Simulation summary

Q: What does PBEsol give for the (10-10) face of NiAs-type VP (slab thickness = 10.7 Å)?
A: The work function is 4.8 eV.